K4S3Cl2 (Pmn21); r²SCAN+rVV10; volume 28.2 Å³ per atom
Mo2IrB2 (molybdenum iridium boride) (P4/mbm); r2SCAN; density 11.99 g/cm³; energy above competing phases 57 meV/atom; cohesive energy 6.57 eV/atom; states at Fermi level 0.37 per eV per atom
Li2CdSnTe4 (lithium cadmium tin telluride) (I-4); r²SCAN+rVV10; formation energy -0.64 eV per atom
Sc-Sn compound ScSn4 (Cmcm); PBEsol; net magnetic moment 0.00 μB per atom
PbBrCl3 (P-1); r²SCAN+rVV10; static dielectric constant 24.4
K2Mg(CO3)2 (R-3m); r2SCAN; volume 12.0 Å³ per atom
Na2Ge2O5 (P21/c); r2SCAN; net magnetic moment 0.00 μB per atom
GeHPO3 (Pc); r2SCAN; volume 16.2 Å³ per atom
Ba3CaMoO7 (barium calcium molybdenum oxide) (Cmcm); r2SCAN; volume 16.0 Å³ per atom
Ba2Rh2I (barium rhodium iodide) (P63/mmc); r2SCAN; width of the hyperbolic range of photon energy 0.01 eV; chroma C* 3; lightness L* 70; redness a* 0.00; yellowness b* 3; least plasma energy over polarisations 0.92 eV
TaW3N (tantalum tungsten nitride) (P4/nmm); r2SCAN; volume 13.8 Å³ per atom
LiDyTi2O6 (lithium dysprosium titanium oxide) (R3); r2SCAN; volume 10.9 Å³ per atom
Mg2PbP2 (magnesium lead phosphide) (Pnma); r2SCAN; formation energy -0.49 eV per atom
Tc2RuC (P-6m2); r2SCAN; net magnetic moment 0.00 μB per atom
BaLaCrS4 (I4mm); r²SCAN+rVV10; density 4.69 g/cm³; energy above competing phases 38 meV/atom; cohesive energy 5.19 eV/atom
CaPbF6 (calcium lead fluoride) (R-3); HSE06; calculated band gap 5.82 eV